Formula  Symmetry  Case  Method  Remark  Result
the gas-phase dissociative ionization e⁻ + MoOCl(OiPr) → MoCl(OiPr)⁺ + O + 2 e⁻  -  -  ωB97M-V//ωB97X-D3(BJ)  not checked against measurements  thermochemical threshold energy at 0 K 13.88 eV
anatase TiO2 with 1 Sc for Ti and 1 P for Ti in 8 formula units  -  lowest arrangement found, stress-free, space group Cm  r2SCAN+rVV10  not checked against measurements  mean bond length of Ti 1.930 Å; effective coordination number of Ti 5.7; mean bond length of Sc 2.093 Å; effective coordination number of Sc 5.5; mean bond length of P 1.638 Å; effective coordination number of P 4.7
bare Co(0001) surface  -  surface Co atom (bonded to 9 Co, and to C of the adsorbate; 0.1 Å above the adsorbate-free surface's top heavy atom; one of 6 alike) beside reacted InMe3 (split into CH3In (on Co) and 2 × CH3 (on Co)), 1.19 nm⁻² coverage  r2SCAN ΔSCF on r2SCAN+rVV10 geometries  its lab check passed, but had no case like this; other products may be lower; about the mean of a spin-split line  core-level Co 2p3/2 binding-energy shift (relative to the substrate's own line) -0.03 eV; initial-state part of the Co 2p3/2 shift (relative to the substrate's own line) -0.07 eV; final-state (screening) part of the Co 2p3/2 shift (relative to the substrate's own line) 0.04 eV
diamond (carbon)  -  hydrogen interstitial, charge-neutral, 1 unpaired spin  r2SCAN + T-matrix and Boltzmann transport  this method missed its lab check; leaves out scattering by the defect's spin or reorientation  threshold defect concentration (lowering the lattice thermal conductivity at 300 K by 10%) 6.2e+18 cm⁻³; threshold defect concentration (lowering the lattice thermal conductivity at 300 K by 50%) 1.1e+20 cm⁻³
a shorted capacitor of wurtzite Al0.67Sc0.33N (0001) between Nb-ended NbN(111) electrodes  -  8 cation planes thick, ordered alloy with zigzag chains of the rarer cation, rock-salt NbN strained to fit the film, abrupt single-domain model  PBEsol with a finer k-mesh on r2SCAN+rVV10 geometries  the same calculation in r2SCAN+rVV10 missed its lab check; the electrode is strained by up to 5.0%; a band edge may be pinned at the Fermi level; includes any change in the interface's bonding  change in the electron barrier on polarization switching (pointing away from the electrode minus toward it) 0.57 eV
silicon carbodiimide nitride  Aea2, no. 41  arsenic interstitial  DD-RSH-CAM  a lower state may be missing; the carriers may be the host's own; a charge may not be stable; this method missed its lab check  transition level above valence band (-1/-2) 5.35 eV; transition level below conduction band (-1/-2) 2.12 eV; transition level above valence band (-2/-3) 6.19 eV; transition level below conduction band (-2/-3) 1.28 eV
CrB-type calcium monosilicide  -  -  RPBE  not checked against measurements  squared Drude plasma energy (along a) 8.18 eV²; squared Drude plasma energy (along b) 4.30 eV²; squared Drude plasma energy (along c) 12.0 eV²
gaseous IrH(CH3O)(acac)  -  acac: acetylacetonate  PBE0-D3(BJ)//ωB97X-D3(BJ)  -  energy of the triplet relative to the singlet 9.1 kJ/mol